DFT results

KMgScN₂ [P4̄m2, No. 115], uniaxially strained by +1.6% along [001] by AM05 => energy relative to the unstrained structure 1.098 meV/atom, σ (uniaxial, tension positive) 1.107 GPa
HfCo₂GeSi₄ [Pm, No. 6] by PBE => formation energy -0.3 eV/atom
PbGeO₂ [P4/nmm, No. 129] by LDA => electron effective mass 0.34 m_0
SnGeSi2O8 [Cmm2], -3% biaxial strain in the (001) plane by r²SCAN => a-axis length 5.939 angstrom, unit-cell edge length b 6.078 angstrom, cell length c 5.867 angstrom, theoretical density 5.888 g cm⁻³, avg. NN distance r_NN 1.799 angstrom, d_min(O–first shell) 1.748 angstrom
ordered FeSe₀.₇₅Te₀.₂₅ [Pmm2, No. 25], biaxial ε_∥ = -1%, (001) plane by PBEsol => longest Fe–X distance (X = first-shell neighbor) 2.592 angstrom, (001) out-of-plane strain 0.817 %
ordered Nb₀.₂₅Ta₀.₇₅Si [Pmmm, No. 47] by r²SCAN => atomic volume 16 Å^3/atom
GeSe, sheet by PW91 => ionization potential (IP) 4.8 eV
LuCoGa5 [P4/mmm] by PBE => formation energy -0.4 eV/atom
Ag2CuSn [P-6m2] by MS2 (remark: doubtful: it includes the strain energy of another functional's geometry) => formation energy 0.1 eV/atom
YLuTa2O8 [P2], +2.4% biaxial strain in the (010) plane, other dimensions held by r²SCAN => avg. NN distance r_NN 1.998 angstrom, d_min(Ta–first shell) 1.885 angstrom, longest Ta–X distance (X = first-shell neighbor) 2.225 angstrom
TiSi₂O₆ [C222, No. 21], biaxial ε_∥ = -0.75%, (100) plane by PET-MAD-S 1.6 (machine-learned potential) => energy relative to the unstrained structure 0.886 meV/atom, direction-averaged in-plane stress σ_ip (positive for tension) -1.158 GPa
NaLaHfSnO6 [I-4], +1.6% uniaxial strain along [110], other dimensions held by PET-OMAD-S (machine-learned potential) => energy relative to the unstrained structure 2.364 meV/atom, σ (uniaxial, tension positive) 3.405 GPa